Simulation summary

PBE+D3(BJ) run on YLaI6 (R3) finished: hole eff. mass (directional harmonic avg.) = 0.765 mₑ, isotropic shear modulus μ (Hill approximation) = 5.55 GPa, Young's modulus (Voigt–Reuss–Hill average) = 14.14 GPa, frequency of the highest optical mode at Γ in the computed cell = 172.5 cm⁻¹, energy of mixing ΔE_mix (reference states: YI3 and LaI3, both in space group R-3) = 0.575 meV/atom, Poisson's ratio (Hill) = 0.274
r2SCAN run on ordered AlP0.25As0.75 (Amm2) finished: hole eff. mass (directional harmonic avg.) = 0.286 mₑ
r2SCAN run on Mg5PbTeSSe4 (Cm) finished: hole eff. mass (directional harmonic avg.) = 0.901 mₑ
r²SCAN+D3(BJ) run on BiSbS3 (Cm) finished: hole eff. mass (directional harmonic avg.) = 2.278 mₑ
r2SCAN run on ordered Mg0.5Cd0.5Sn0.5Ge0.5O3 (R3) finished: hole eff. mass (directional harmonic avg.) = 1.931 mₑ
LDA run on ordered Cd0.4Zn0.6S0.6Se0.4 (R3m) finished: hole eff. mass (directional harmonic avg.) = 0.291 mₑ, isotropic shear modulus μ (Hill approximation) = 24.90 GPa, Young's modulus (Voigt–Reuss–Hill average) = 66.94 GPa, elastic constant C11 = 105.2 GPa, elastic constant C12 = 56.91 GPa
PBEsol run on Li4C2SO5 (C2) (remark: doubtful) finished: hole eff. mass (directional harmonic avg.) = 2.198 mₑ
PBE+D3 run on ZnSnO3 (C2/m) (remark: doubtful) finished: hole eff. mass (directional harmonic avg.) = 1.565 mₑ
PBE+D3(BJ) run on Bi2OS2 (P4/nmm), isolated sheet, number of layers: 2 finished: hole eff. mass (directional harmonic avg.) = 0.107 mₑ
r2SCAN run on NaRb6Cs5O12 (Pmm2) finished: hole eff. mass (directional harmonic avg.) = 4.111 mₑ
AM05 run on Sn2Pt3PdTi4Si2 (Cmm2) finished: hole eff. mass (directional harmonic avg.) = 0.795 mₑ
rev-vdW-DF2 run on WSSe (P-3m1), isolated sheet, 1 layer thick finished: hole eff. mass (directional harmonic avg.) = 0.475 mₑ